Simulation summary

freestanding (011)-oriented nonpolar Pbcn HfO2 thin film with a thickness of 8 cation layers, 2 adsorbed H2O per face per 38 Å² surface unit cell, indices based on a 4.9 × 5.7 × 5.2 Å unit cell by r²SCAN+rVV10 (remark: not checked against measurements; sensitive to the arrangement of H; the k-mesh can miss a band edge) => ionisation energy on the higher-vacuum-level side 7.52 eV, IE (lower-E_vac face) 7.48 eV, electron affinity of the surface with the higher vacuum level 2.14 eV, depth of the conduction band minimum below the lower of the two surface vacuum levels 2.10 eV, theoretical bandgap (counting any surface states) 5.4 eV
gas-phase reaction of Sb(N(CH3)2)3 with atomic hydrogen to form Sb(CH3NCH2)(N(CH3)2)2 and H2 by transition-state theory with Eckart tunneling on r²SCAN-D4//ωB97X-D3(BJ) => log10 k at 100 °C (high-pressure limit, k in cm³ molecule⁻¹ s⁻¹) -8.7, log10 k at 200 °C (high-pressure limit, k in cm³ molecule⁻¹ s⁻¹) -8.8, log10 k at 300 °C (high-pressure limit, k in cm³ molecule⁻¹ s⁻¹) -8.9, log10 k at 400 °C (high-pressure limit, k in cm³ molecule⁻¹ s⁻¹) -9.1
hexagonal La2O3 (space group P-3m1), Fe on La's site, charge +2, spin 7/2, about Cs symmetry, nucleus: La with 7 O at 2.34 to 2.72 Å, 3.41 Å from the atom with the most spin, mean of 2 alike by DD-PBE0 on HSE06 geometries => site spin magnetisation (Voronoi-cell integration) 0.000 electrons
bilayer of MoSiGeN4 (N-Si-N-Mo-N-Ge-N from the bottom) on MoSiGeN4 (N-Ge-N-Mo-N-Si-N from the bottom) sliding from AbBcBbA BaAcAaB to AbBcBbA CbBaBbC stacking, stacking listed bottom to top, anions in uppercase by optB86b-vdW (remark: not checked against measurements) => lattice constant (fixed at the monolayer value) 2.953 angstrom, peak interlayer shear stress (out of AbBcBbA BaAcAaB stacking) 1301 MPa
gaseous FeBr(CO)3, name: bromotricarbonyliron by G0W0@ωB97X-D3(BJ)//ωB97X-D3(BJ) (remark: not checked against measurements; a ground state's spin is unsure) => binding energy of occupied level 1 counted down from the HOMO, degenerate levels counted once 8.5 eV, binding energy of occupied level 2 counted down from the HOMO, degenerate levels counted once 8.7 eV, binding energy of occupied level 3 counted down from the HOMO, degenerate levels counted once 8.8 eV, binding energy of occupied level 4 counted down from the HOMO, degenerate levels counted once 9.1 eV, binding energy of occupied level 5 counted down from the HOMO, degenerate levels counted once 9.2 eV, binding energy of occupied level 6 counted down from the HOMO, degenerate levels counted once 9.4 eV
zinc-blende cadmium sulfide (space group #216), rhodium at the cadmium position (Rh_{Cd}) by r²SCAN with HSE06 band edges (remark: less sure for a partly filled d or f shell) => (+1/+2) defect level above the top of the valence band 0.30 eV, (+1/+2) defect level below the bottom of the conduction band 1.81 eV, (0/+1) defect level above the top of the valence band 0.72 eV, (0/+1) defect level below the bottom of the conduction band 1.39 eV
tantalum (Ta) (space group #229), scandium diffusing by the vacancy mechanism, Ta-site substitutional–vacancy pair, vacancy also on the Ta site by r2SCAN (remark: this method missed its lab check on differences between solutes) => diffusion activation energy at the equilibrium vacancy concentration 3.42 eV, activation energy of diffusion at a fixed vacancy concentration 0.25 eV
hydroxylated α-Al2O3(0001) surface (15.3 bridging OH nm⁻²), reaction O-H* + CoCp(CO)2 → O-Co(CO)2* + CpH (first ligand exchange), in-plane supercell area 1.37 nm² by transition-state theory on rev-vdW-DF2//r²SCAN+rVV10 (remark: r2SCAN+rVV10 missed its lab check on barriers) => log k (base 10, s⁻¹) referenced to the adsorbed state, T = 100 °C -19.4, log k (base 10, s⁻¹) referenced to the adsorbed state, T = 200 °C -12.6, log k (base 10, s⁻¹) referenced to the adsorbed state, T = 300 °C -8.2, log k (base 10, s⁻¹) referenced to the adsorbed state, T = 400 °C -5.1
the second transition state in the aqueous cleavage of the Si-O bond of Si(OH)2F-OSiH3 (a cluster model of SiO2) by HF2⁻, 2 further explicit waters, etchant at 1 mol/L, associative path; at this point: H transfer by ωB97M-V/SMD//B3LYP-D4 (remark: the vibrations don't confirm a saddle) => Wiberg bond index of the Si–O bond to the leaving group 0.43, net atomic charge of the silicon centre from intrinsic atomic orbitals 1.95 e, IAO charge on the leaving O -0.94 e
amorphous 2:1:3 indium-gallium-zinc oxide, O atom (bonded to 1 In, 2 Ga and 1 Zn; 3.56 Å from the defect) at an O vacancy (charge +2; the missing O was bonded to 1 In, 1 Ga and 2 Zn; nearest metals Zn at 2.1 Å, Zn at 2.3 Å, In at 2.4 Å, Ga at 2.4 Å and Zn at 3.3 Å) by r2SCAN (remark: not checked against measurements; a learned potential made the glass; without the cell's charged background, about 0.2 eV higher per unit of positive charge; with the core hole its sign may differ) => initial-state chemical shift of the O 1s binding energy from its mean in the defect-free film 1.02 eV, initial-state chemical shift of the O 1s XPS binding energy from the same atom's defect-free value 0.35 eV
intermediate of the gas-phase ligand exchange Hf(N(CH3)2)4 + Al(CH3)2Cl → Hf(N(CH3)2)3Cl + Al(N(CH3)2)(CH3)2, singlet state, old and new bonds both present by ωB97M-V//ωB97X-D3(BJ) (remark: not checked against measurements) => H − H(separated reactants) at 298 K -168.9 kJ/mol
near-surface diffusion of atomic O into the Rh(111) slab, 14.2 oxygen adatoms per square nanometer (8 per cell), all left on the surface but the most weakly bound, which moves from its best buried site no deeper than 2.15 Å to its best site 2.15 to 4.3 Å deep by rev-vdW-DF2 + harmonic transition-state theory (remark: not checked against measurements) => log10 of the rate coefficient in 1/s at 200 °C -5.1, log10 of the rate coefficient in 1/s at 300 °C -1.9, log10 of the rate coefficient in 1/s at 400 °C 0.3
amorphous In-Ga oxide (In:Ga = 1:2), In atom (with a share of the trapped electrons; neighbours O at 2.15, 2.21, 2.22 and 2.33 Å; nearest metal Ga at 2.58 Å; 1.54 Å from the defect) at an O vacancy with one H 3.6 Å away (charge -1; as H on metal; the missing O was bonded to 1 In and 2 Ga; the metals nearest to the vacant site are In at 1.5 Å, Ga at 1.7 Å, In at 2.5 Å, Ga at 3.0 Å and Ga at 3.3 Å) by r2SCAN (remark: not checked against measurements; a learned potential made the glass; metals trap two of the electrons, and in HSE06 such forms are almost never as stable as charge +1; without the cell's charged background, about 0.2 eV higher per unit of positive charge; with the core hole its sign may differ) => initial-state chemical shift of the In 1s binding energy from its mean in the defect-free film 0.13 eV, initial-state chemical shift of the In 1s XPS binding energy from the same atom's defect-free value -0.06 eV
amorphous 1:2:1 indium-gallium-zinc oxide, O atom (bonded to 1 Ga and 3 Zn; 3.65 Å from the defect) at interstitial H (charge -1; as H on metal; nearest metals Ga at 1.6 Å, In at 2.1 Å, Zn at 2.9 Å, Zn at 3.4 Å and Zn at 3.4 Å) by LAK on r²SCAN geometries (remark: such values missed their lab check; a learned potential made the glass; usually not the lowest form at this charge; includes a lasting rearrangement of the glass) => ¹⁷O quadrupole coupling C_Q (eQV_zz/h) 4.66 MHz
platinum dialuminide (PtAl2) (space group #225), interstitial oxygen atom (O_{i}), stablest site, O surrounded by 3 Al atoms, host Pt shifted off lattice sites by r2SCAN (remark: rough, from a coarse k-mesh) => trace of the relaxation volume tensor 4.8 Å^3
In-Ga-O in the amorphous phase (In:Ga at. ratio 1:1), O atom (bonded to 2 In and 1 Ga at 1.82 to 2.09 Å), melt-quench model no. 7, without defects by LAK on r²SCAN geometries (remark: such values missed their lab check; a learned potential made the glass) => ¹⁷O quadrupole coupling C_Q (eQV_zz/h) 4.13 MHz
aqueous conversion of [Sb(C6H4O7)(H2O)2]⁻ (square pyramidal, singlet, ligand bound by 1 alcohol O and 2 carboxyl O) to [Sb(C6H5O7)(OH)(H2O)]⁻ (square pyramidal, singlet, ligand bound by 1 alcohol O and 2 carboxyl O, protonated at carboxyl O), balanced by liquid water; ligand, in any protonation state: citrate by ωB97M-V/SMD//B3LYP-D4 with 12 explicit outer waters and a learned potential's vibrations (remark: not checked against measurements; unsure by about 10 kJ/mol) => ΔG⦵ at 25 °C 2.0 kJ/mol
wurtzite GaN (space group P63mc), As on N's site next to Be on Ga's site, charge -1, atom: Ga with 3 N at 1.94 to 1.95 Å and 1 As at 2.26 Å, 2.3 Å from the defect by PBEsol ΔSCF on r²SCAN geometries (remark: such values missed their lab check, which had only other elements) => Ga 2p BE shift vs. pristine crystal -0.60 eV
AlCl3I(ads) → AlCl3(ads) + I(ads) on Al/Cu-terminated η2-CuAl(001) in the b < c < a axis setting by r²SCAN+rVV10//rev-vdW-DF2 (remark: this method puts whole depositions too far uphill) => ΔE of reaction with adsorbates at infinite separation -0.39 eV
Ge4SeS3 (space group P-1), Rh on Ge's site, an ordered alloy, on the 2i site with 2 S + 1 Se neighbours at a mean 2.48 Å by HSE06 (remark: less sure for a partly filled d or f shell; a lower state may be missing; a charge may not be stable) => (-2/-1) defect level above the top of the valence band 1.22 eV, (-2/-1) defect level below the bottom of the conduction band 0.42 eV
In-Ga-O in the amorphous phase (In:Ga at. ratio 2:1), Ga atom (with a share of the trapped electrons; neighbours O at 1.85, 1.87 and 1.92 Å; nearest metal In at 2.68 Å; 1.71 Å from the defect) at an O vacancy (charge 0; the missing O was bonded to 2 In and 2 Ga; nearest metals In at 1.7 Å, Ga at 1.7 Å, In at 2.1 Å, Ga at 2.9 Å and Ga at 3.6 Å) by LAK ΔSCF on r²SCAN geometries (remark: not checked against measurements; a learned potential made the glass; includes a lasting rearrangement of the glass) => XPS chemical shift ΔEb of the Ga 2p level relative to its mean in the defect-free film -0.38 eV
tetragonal barium titanate (space group #99), carbon at the oxygen position (C_{O}), substitutional on Wyckoff letter c (multiplicity 2), titanium coordination number 2, mean neighbour distance 1.99 Å by DD-RSH-CAM (remark: the perfect host is probably unstable at 0 K; a further charge may be stable) => maximum stable charge state, q_max 6 e
diamond cubic Si (space group Fd-3m), Ge on Si's site next to Se on Si's site, charge +1, spin 1/2, about C3v symmetry, nucleus: Si with 4 Si at 2.36 Å, 8.13 Å from the atom with the most spin, mean of 6 alike by HSE06 (remark: probably depends on the cell's size; the isotropic part lacks core polarization) => ²⁹Si isotropic hf coupling (Axx + Ayy + Azz)/3 -12.4 MHz, ²⁹Si anisotropic hyperfine parameter b (with A∥ = a + 2b) -0.34 MHz
a 6-atom Ru cluster on bare monoclinic WO3(001), lowest form found, unreacted with the surface by rev-vdW-DF2 (remark: the same calculation in r2SCAN+rVV10 missed its lab check; an atom lies within the surface) => binding energy of one atom to the rest of the adsorbed cluster, relative to an isolated adatom (positive if bound) 2.32 eV